Compound, Symmetry, System, Theory, Remark, Result
orthorhombic beryllium silicon nitride, -, "rhodium at the silicon position (Rh_Si), on 1 of 8 sublattice sites", r²SCAN, -, total magnetization of the cell 1 μ_B; largest single-site spin moment (m_max) 0.437 μ_B
YMnGe, P4/nmm, "(001) surface, 14.3 Å film", HSE06, doubtful: it includes the strain energy of another functional's geometry, surface formation energy 0.90 J/m²
CsLiPbSe2, "C2/m, No. 12", -, PBEsol, -, effective mass of electrons 0.48 m_0
nickel monosilicide (NiSi), "Pmmn, No. 59", "palladium at the nickel position (Pd_Ni), on 1 of 16 sublattice sites", LDA, doubtful: it includes the strain energy of another functional's geometry, substitutional energy 0.25 eV
perovskite lanthanum yttrium oxide, -, "arsenic at the oxygen position (As_O) (4-fold site), on 1 of 24 sublattice sites", r²SCAN, -, total magnetization of the cell 1 μ_B; largest single-site spin moment (m_max) 0.476 μ_B
Ge11Si, C2, "Sn substituting for Ge (site 4 of 8), 1 in 33", r²SCAN, -, lattice parameter along the a axis 5.676 Å; cell parameter along the b axis 17.01 Å; lattice parameter c 5.679 Å; ⟨d⟩ from the doped site to its 4 NNs 2.582 Å; ΔV_atom/V_atom 1.369 %
Cd4ZnSeTe4, "Cm, No. 8", "(010) slab, 8.9 Å thick film", HSE06, -, surface formation energy 0.23 J/m²
Cu2CrSe4, "I-42m, No. 121", "2D sheet, 1-layer slab", HISS, -, ionization potential (IP) 5.63 eV
YPt2Ni3, "P6/mmm, No. 191", -, PBEsol, -, aggregate compressional wave velocity VP 4.939 km/s; polycrystalline shear wave velocity 2.610 km/s; θD from the mean sound velocity 352.2 K
TiNiCuAl, "F-43m, No. 216", "(110) slab, 4.2 Å thick film", r²SCAN, -, vacuum work function 4.47 eV
CaMgBi, "I4/mmm, No. 139", -, PBEsol, -, "near-Fermi-level density of states (DOS, window half-width ≈ 0.2 eV) 0.244 states/eV per atom; Voigt–Reuss–Hill shear modulus 25.62 GPa; Hill-averaged Young's modulus 63.57 GPa; second-order elastic constant C11 75.99 GPa; second-order elastic constant C12 34.87 GPa; second-order elastic constant C13 15.48 GPa"
Sb4STe5, "Cm, No. 8", "2D sheet, 1-layer slab", r²SCAN+D3(BJ), -, cleavage energy 0.31 J/m²
Y3ZrO, "Pm-3m, No. 221", "neutral oxygen monovacancy (V_O), 40-site supercell, all Δμ = 0 relative to the elemental phases", r²SCAN, -, E_form 6.26 eV
YAl, Pm-3m, -, r²SCAN-L, -, E_f -0.45 eV/atom
L12 Fe3Ni, "Pm-3m, No. 221", "(111) slab, 8.0 Å thick film", PBEsol, -, near-EF spin polarization -37.58 %; largest single-site spin moment (m_max) 2.637 μ_B
MgSc2Mn, "P4/mmm, No. 123", "(110) slab, 8.9 Å thick film", HSE06, -, net magnetic moment μ 0.68 μ_B/atom
MoNi5, "P-62m, No. 189", "(10-10) slab, 7.5 Å thick film", r²SCAN+rVV10, -, "near-Fermi-level density of states (DOS, window half-width ≈ 0.2 eV) 1.134 states/eV per atom"
CaAgGe2, -, "slab cut parallel to the (010) plane, thickness t ≈ 8 Å (ordered-cell indices), Cu substitution at the outermost Ag sites", HSE06, -, calculated band gap 0.00 eV
LaPtAs, "P-6m2, No. 187", "(11-20) slab, 4.3 Å thick film", r²SCAN, -, average nearest-neighbor distance 2.636 Å; film thickness (nucleus to nucleus) 2.624 Å; min. internuclear distance 2.504 Å
Rb2PdAgF6, "I4/mmm, No. 139", "neutral fluorine monovacancy (V_F) (site 1 of 2), 30-site supercell, all Δμ = 0 relative to the elemental phases", SG4, doubtful: it includes the strain energy of another functional's geometry, E_form 2.71 eV
Fe6Co5Pt, P-3m1, "Al substituting for Fe (next to 8 Co and 6 Fe), 1 in 18", PBEsol+DMFT, -, maximum long-time d-shell magnetic moment in the paramagnetic phase 2.596 μ_B; maximum instantaneous local moment of a d shell 2.805 μ_B
RuPtZnAl, "F-43m, No. 216", "(110) slab, 4.2 Å thick film", rev-vdW-DF2, doubtful: it includes the strain energy of another functional's geometry, surface formation energy 2.09 J/m²
K2Li2RhO4, "C2/m, No. 12", -, r²SCAN, -, "lattice parameter along the a axis 11.66 Å; cell parameter along the b axis 3.232 Å; lattice parameter c 5.962 Å; ∠(a, c) of the conventional cell 108.7 °"
Fe2CoNi2, R-3m, -, LDA (VWN), -, "near-Fermi-level density of states (DOS, window half-width ≈ 0.2 eV) 1.314 states/eV per atom; near-EF spin polarization -49.72 %; largest single-site spin moment (m_max) 2.376 μ_B"